CeRhAs (cerium rhodium arsenide) [#187] by r2SCAN -> formation energy -1.2 eV/atom
CuPdF₆ (copper palladium fluoride) [#2] by r2SCAN -> formation energy -1.6 eV/atom